We ran SCAN on CaAg2SnSe4 (space group No. 121) (remark: doubtful: it includes the strain energy of another functional's geometry) and found that its formation enthalpy is -0.68 eV atom⁻¹.

When LaGaOSe2 (space group P4/nmm) is calculated with MGGAC, the electron effective mass is 1.20 m_e.